| formula | case | method | result |
|---|---|---|---|
| first transition state for Ge–O bond cleavage in Ge(OH)₃-OGe(OH)₃ (GeO₂ cluster model) by H₃PO₄ in water | 1 further explicit water, etchant at 1 mol/L, associative path; at this point: Ge-O forms and H transfer | ωB97M-V/SMD//B3LYP-D4 | Ge-O Wiberg bond order (bond to the leaving group) 0.67; intrinsic atomic orbital charge on the central Ge 1.74 e; intrinsic atomic orbital charge on the leaving O -0.92 e; Ge-O Wiberg bond order (forming bond) 0.33 |
| first transition state in the aqueous cleavage of the Ge-O bond of Ge(GeH3)2(OH)-OGeH3 (a cluster model of germanium's native oxide) by HF | 3 further explicit waters, etchant at 1 mol/L, associative path; at this point: Ge-F forms and H transfer | ωB97M-V/SMD//B3LYP-D4 | Ge-O Wiberg bond order (bond to the leaving group) 0.61; intrinsic atomic orbital charge on the central Ge 0.92 e; intrinsic atomic orbital charge on the leaving O -0.82 e; Ge-F Wiberg bond order (forming bond) 0.24 |
| second intermediate in the aqueous cleavage of the Ge-O bond of Ge(OH)F2-OSiH3 (a cluster model of SiGe's oxide) by H3PO4 | 3 further explicit waters, etchant at 1 mol/L, associative path; at this point: adduct | ωB97M-V/SMD//B3LYP-D4 | Ge-O Wiberg bond order (bond to the leaving group) 0.55; intrinsic atomic orbital charge on the central Ge 1.78 e; intrinsic atomic orbital charge on the leaving O -0.96 e |
| INT2 for cleavage of the Ge-O bond of the GeO model cluster Ge(OH)-OGeOH by HF plus H₃O⁺ in aqueous solution | 3 further explicit waters, etchant at 1 mol/L, its parts already together, associative path; at this point: adduct | ωB97M-V/SMD//B3LYP-D4 | Ge-O Wiberg bond order (bond to the leaving group) 0.70; intrinsic atomic orbital charge on the central Ge 0.95 e; intrinsic atomic orbital charge on the leaving O -0.88 e; Ge-F Wiberg bond order (new bond) 0.54 |
| the second transition state in the aqueous cleavage of the Ge-O bond of Ge(OH)3-OGe(OH)3 (a cluster model of GeO2) by F⁻ | 2 further explicit waters, etchant at 1 mol/L, associative path; at this point: Ge-O breaks | ωB97M-V/SMD//B3LYP-D4 | Ge-O Wiberg bond order (bond to the leaving group) 0.12; intrinsic atomic orbital charge on the central Ge 1.80 e; intrinsic atomic orbital charge on the leaving O -1.01 e |
| the fourth transition state in the aqueous cleavage of the Ge-O bond of Ge(OH)3-OSiH3 (a cluster model of SiGe's oxide) by water | 6 further explicit waters, in pure water, associative path; at this point: Ge-O breaks | ωB97M-V/SMD//B3LYP-D4 | Ge-O Wiberg bond order (bond to the leaving group) 0.19; intrinsic atomic orbital charge on the central Ge 1.74 e; intrinsic atomic orbital charge on the leaving O -0.87 e |
| fourth transition state in the aqueous cleavage of the Ge-O bond of GeF3-OSi(OH)3 (a cluster model of a silicate of Ge) by OH⁻ | 3 further explicit waters, etchant at 1 mol/L, associative path; at this point: 2 H transfers | ωB97M-V/SMD//B3LYP-D4 | Ge-O Wiberg bond order (bond to the leaving group) 0.55; intrinsic atomic orbital charge on the central Ge 1.78 e; intrinsic atomic orbital charge on the leaving O -1.02 e |
| the third transition state in the aqueous cleavage of the Ge-O bond of GeF3-OSi(OH)3 (a cluster model of a silicate of Ge) by water | 3 further explicit waters, in pure water, associative path; at this point: 2 H transfers | ωB97M-V/SMD//B3LYP-D4 | Ge-O Wiberg bond order (bond to the leaving group) 0.44; intrinsic atomic orbital charge on the central Ge 1.82 e; intrinsic atomic orbital charge on the leaving O -0.90 e |
| second intermediate of the Ge(OGeH₃)(OH)₂–OGeH₃ cluster (modelling GeO₂) during acid hydrolysis of its Ge–O bond with H₃O⁺ in water | 3 further explicit waters, etchant at 1 mol/L, associative path; at this point: adduct | ωB97M-V/SMD//B3LYP-D4 | Ge-O Wiberg bond order (bond to the leaving group) 0.32; intrinsic atomic orbital charge on the central Ge 1.73 e; intrinsic atomic orbital charge on the leaving O -0.78 e |